## HI* decomposition into H* + I* on aluminum/nickel-terminated NiAl(110) with 7.5 I per nm² already adsorbed, 0.94 nm² cell
rev-vdW-DF2 results
remark: this method missed its lab check on clean surfaces' barriers; the barrier may be too high, as the path starts above the reactants' lowest state; the layer rearranges into a higher form than its reference, and a lower one may exist
activation energy from the adsorbed reactant: 0.59 eV
apparent activation energy relative to the gas-phase reactant: 0.28 eV

## I atom transfer from adsorbed SiCl₂I to the Si-terminated Mo₅Si₃(110) surface, leaving SiCl₂*
r²SCAN+rVV10//rev-vdW-DF2 results
remark: the same calculation in rev-vdW-DF2 missed its lab check; the saddle is mainly another motion than the bond's breaking; the top lies below the separated reactants or products
activation energy from the adsorbed reactant: -0.01 eV

## a Si dangling bond (backed by one Ge, one O and one Si) near the interface of HfO2/SiO2 on Si0.5Ge0.5(001) strained to Si, 0.4 Å into the Si0.5Ge0.5 from interface 4, the lower (001) face of Si0.5Ge0.5 against SiO2, total charge 0, reaction: among the atoms of Si• + HF, a step that breaks Hf-F and forms Si-F
RPBE + transition-state theory with a kT/h prefactor results
remark: one path at one site in one model; a more direct path may be much lower; the reactants have a lower arrangement; not checked against measurements
log10 k_forward (s⁻¹) at 125 °C: -4.2
log10 k_forward (s⁻¹) at 400 °C: 3.0

## a-Ga-Zn-O (cation ratio Ga:Zn = 1:1), Zn atom (bonded to 4 O and 1 H; to 4 O without the defect; 1.79 Å from the defect) at interstitial H (charge -1; as H on metal; nearest metals Zn at 1.7 Å, Zn at 1.8 Å, Zn at 2.3 Å, Zn at 2.4 Å and Zn at 2.7 Å)
LAK on r²SCAN geometries results
remark: such values missed their lab check; a learned potential made the glass; usually not the lowest form at this charge; includes a lasting rearrangement of the glass
⁶⁷Zn quadrupolar coupling constant C_Q: 15.7 MHz

## monoclinic zirconium(IV) oxide, technetium on the zirconium site (Tc_Zr), charge 0, spin 3/2, about C1 symmetry, nucleus: O with 3 Zr at 2.08 to 2.16 Å, 2.77 Å from the atom with the most spin
PBEsol on HSE06 geometries results
¹⁷O hyperfine coupling (Axx + Ayy + Azz)/3: -6.21 MHz
electron–nuclear dipolar coupling constant T for ¹⁷O (A∥ = A_iso + 2T): -1.84 MHz
¹⁷O quadrupole coupling constant: 1.38 MHz
spin density integrated over the atom's Voronoi cell: 0.040 electrons

## the aqueous cleavage of the Ga-Sb bond of Ga(OH)2(H2O)-SbH2 (a cluster model of GaSb) by HBr, 3 further explicit waters, etchant at 1 mol/L, its parts already together, a path on which the metal first binds the new group
ωB97M-V/C-PCM//B3LYP-D4 results
remark: this method missed its lab check; the change with temperature is unreliable; the metal has fewer neighbors than in many solids, so may react far more easily than its film; the metal may hold too few waters; ωB97M-V's barriers on metals are below measured ones
log10 of the reaction rate per bond in 1/s from the Eyring equation at 80 °C with the preassociated etchant complex at 1 M: -5.0

## Si0.5Ge0.5(100)-(2×1), with one H on each dimer atom, F atom (bonded to Si of the surface) of reacted SF4 (split into F3S (on Ge) and F (on Si)), coverage 0.82 per nm²
r²SCAN ΔSCF on r²SCAN+rVV10 geometries results
remark: its lab check passed, but had no case like this; one random arrangement of the alloy; other products may be lower
F 1s core-level binding energy (CLBE, from the surface's pre-adsorption vacuum level, aligned to one measured peak): 690.27 eV

## shorted metal-ferroelectric-metal structure of Pca2_1 ZrO₂(001) with Ti-terminated TiN(111) as top and bottom electrodes, 8 cation planes thick, rock-salt TiN strained to fit the film, abrupt single-domain model, polarization counted from cubic fluorite, with 1/2 O added for each outermost cation at its top interface, polarized toward the top interface, at the interface that the polarization points away from
r²SCAN+rVV10 results
remark: not checked against measurements
number of contacts from film O to electrode Ti, normalized by interface area: 22.5 per nm²
d_min(O_film–Ti_electrode): 2.08 Å
avg. contact length, film O to electrode Ti: 2.15 Å
number of contacts from film Zr to electrode Ti, normalized by interface area: 26.3 per nm²
d_min(Zr_film–Ti_electrode): 2.92 Å
avg. contact length, film Zr to electrode Ti: 3.45 Å

## α-quartz germanium(IV) oxide, yttrium on the germanium site (Y_Ge), charge +2, spin 3/2, about C1 symmetry, nucleus: O with 1 Ge at 1.82 Å and 1 Y at 2.39 Å, 2.9 Å from the atom with the most spin
hybrid DFT (HSE06) results
remark: a lower, rearranged state exists; a state with opposed spins is lower; the ground state is unsure
smallest-magnitude principal value of the ¹⁷O hyperfine tensor: 26.4 MHz
¹⁷O A-tensor eigenvalue of intermediate magnitude: 27.9 MHz
largest-magnitude principal value of the ¹⁷O hyperfine tensor: -107 MHz
core contribution to the ¹⁷O Fermi contact term: 38.6 MHz

## Ir(CH₂CHCH₂)(CO)₃* dissociation into Ir(CO)₃* and CH₂CHCH₂* on O-precovered Ir(111) (7.4 O/nm²), 1.61 nm² cell
harmonic transition-state theory on r²SCAN+rVV10//rev-vdW-DF2 results
remark: the same calculation in rev-vdW-DF2 missed its lab check on clean surfaces' barriers; a ligand is bound by another atom than usual; an adsorbed state may be short-lived; the barrier may be far too high, as the path may not begin at the reactant's lowest pose; a lower path, on which other bonds change too, may exist; may be too fast, as any rise to the separated fragments isn't counted
lg(k_fwd/s⁻¹) at 200 °C: -3.2
lg(k_fwd/s⁻¹) at 300 °C: -0.5
lg(k_fwd/s⁻¹) at 400 °C: 1.4

## amorphous In-Ga-Zn-O (In:Ga:Zn = 2:1:2), Ga atom (with a share of the trapped electrons; neighbours O at 1.86, 1.90 and 1.93 Å; nearest metal Ga at 2.39 Å; 2.55 Å from the defect) at interstitial H (charge -1; as a hydroxyl; nearest metals Ga at 2.3 Å, Ga at 2.5 Å, Ga at 2.6 Å, Zn at 2.6 Å and In at 2.6 Å)
DFT (r2SCAN) results
remark: a learned potential made the glass; metals trap two of the electrons, and in HSE06 such forms are almost never as stable as charge +1; includes a lasting rearrangement of the glass
gain ΔNs in sphere-integrated s-state occupation, referenced to the same atom in the defect-free system: 0.10

## wurtzite AlN (space group P63mc), Os on Al's site, charge -1, spin 1, about C3v symmetry, nucleus: Os with 4 N at 2.11 to 2.17 Å, part of the defect and with the most spin
DD-PBE0 on HSE06 geometries results
remark: transition-metal guests' couplings missed their lab check; the orbital term is left out, and may be large; the isotropic part lacks core polarization
¹⁸⁹Os hyperfine anisotropy (A∥ − A_iso)/2: -79.5 MHz

## Si(111), with one H on each top Si atom, etch step (*Si)3Si(CH3) + HCl(g) → (*Si)2SiCl(CH3) + *SiH (HCl breaking the Si-Si back bond), 1.15 nm² cell
RPBE//r²SCAN+rVV10 results
remark: r2SCAN+rVV10 missed its lab check on barriers; a lower path may exist
E_act (adsorbed reactants → TS): 2.14 eV
barrier height relative to the separated reactants: 2.17 eV
reverse activation energy: 1.30 eV
overall energy barrier (largest rise from any state to a later one): 2.17 eV

## cubic rocksalt (B1) GaN with beryllium and germanium substituting 4.17% and 4.17% of the cations, respectively, stress-free, one quasi-random Ga44Be2Ge2N48 cell
r²SCAN+rVV10 results
effective coordination number around N: 5.6
average bond length lav of N: 2.078 Å

## α-Al2O3 (space group R-3c), Ir on Al's site, charge +2, spin 1, about C1 symmetry, nucleus: Al with 6 O at 1.81 to 2.04 Å, 2.89 Å from the atom with the most spin
PBEsol on HSE06 geometries results
remark: the isotropic part lacks core polarization
²⁷Al isotropic hyperfine coupling constant: 9.01 MHz
²⁷Al anisotropic hyperfine constant b (A∥ = a + 2b): 1.21 MHz

## an O vacancy with added N near the interface of amorphous HfO2 on amorphous SiO2 (model 2), 0.3 Å into the amorphous HfO2 from interface 1
hybrid DFT (HSE06) results
remark: one site in one model; the passivant doesn't stay bonded at the defect; includes a wider rearrangement of the stack; its depth differs with its charge; this method missed its lab check
Fermi level above the amorphous HfO₂ VBM at which charge states +4 and +1 have equal formation energy: 1.28 eV

## Ge_3≡Ge• + H near the GeO₂/Ge(001) interface, 1.5 Å into the Ge from interface 2
hybrid DFT (HSE06) results
remark: one site in one model; a lower structure may be missing; not checked against measurements
energy change on passivation, with atoms exchanged with H₂ molecules and the Fermi level at the centre of the germanium band gap (negative if energy is released): -0.50 eV

## α-cristobalite SiO₂(101) with 4.9 Q³ silanols/nm², C atom (in a molecule with no bond to the surface; bonded to 3 H and C; one of 3 alike) of intact adsorbed B(OEt)3, coverage 0.61 per nm²
HSE06 ΔSCF on r²SCAN+rVV10 geometries results
remark: its lab check passed, but had no case like this
C 1s core-level binding energy (CLBE, from the surface's pre-adsorption vacuum level, aligned to one measured peak): 290.73 eV

## transition state for O diffusion into Si-terminated IrSi(011), axes b < a < c, the most weakly bound atom of an adsorbed layer of 5.1 O atoms/nm² (4 per cell), with the others left on the surface, between its most stable site up to 2.15 Å deep and that 2.15 to 4.3 Å deep
rev-vdW-DF2 results
remark: the layer reconstructs the surface, and other reconstructions may be lower; a whole plane shifted sideways, so it may depend on the slab's size; the saddle leads to a state with a displaced host atom; the saddle leads to a state with another adatom moved
energy cost of the host-lattice distortion caused by all O atoms in the cell together: 4.37 eV

## a-HfO₂, initially bare, with O swapped for 2 Cl at 7.5 nm⁻², recoil ejection of HfCl4 from the surface, kick along the outward normal to the group HfCl4 as a whole with ligands that it shared with its neighbours, which has 2 Hf-Cl and 1 Cl-Hf bonds to the surface and whose Hf lies 1.39 Å below the highest atom, 1.19 nm² cell at 0 K
HSE06 on r²SCAN geometries results
remark: not checked against measurements; a learned potential made the glass
unrelaxed removal energy of neutral HfCl₄ (all atoms fixed): 3.59 eV

## gas-phase conversion of TaBr₃F₂ to TaBr₂F₃ via protonolysis by HF with release of HBr
r²SCAN-D4//ωB97X-D3(BJ) results
remark: the same calculation in ωB97M-V missed its lab check on activation energies
298 K activation enthalpy for the singlet channel measured from the separated-reactant asymptote: -22.2 kJ/mol

## gaseous AlCpH2, name: (cyclopentadienyl)dihydridoaluminium
binary-encounter-Bethe (BEB) theory on G0W0 levels//ωB97X-D3(BJ) results
remark: this method missed its lab check
peak value of the total electron ionisation cross-section Q_ion: 15.7 Å²

## the gas-phase ligand exchange PtHF5 + BH3 → PtH2F4 + BH2F
ωB97X-D3(BJ) results
remark: a species has a lower, rearranged form
Pt–F bond distance (reacting bond, first reactant): 1.86 Å
Mayer bond order of the first reactant's reacting platinum–fluorine bond: 0.86
Pt Hirshfeld charge (first reactant): 0.90 e

## gas-phase dissociative ionization e⁻ + ZrH(vinyl)3 → ZrH(vinyl)2⁺ + C2H3 + 2 e⁻
PBE0-D3(BJ)//ωB97X-D3(BJ) results
remark: not checked against measurements
thermochemical onset at 0 K: 9.54 eV